| Formula | Case | Theory | Remark | Stable charge with the Fermi level at the VBM of 4H-SiC [e] | Stable charge with the Fermi level at the CBM of 4H-SiC [e] |
|---|---|---|---|---|---|
| interstitial O near the SiO₂/4H-SiC interfaces on both polar faces (model 3) | a-SiO₂ on 4H-SiC(0001), Si face, interface 1, 2.8 Å into the SiO₂, neighbours 2 Si at q = 0, 2 Si at q = -2 | r2SCAN | one site in one model; shallow levels aren't counted; the defect moves or rebonds away from this site | 0.00 | -2 |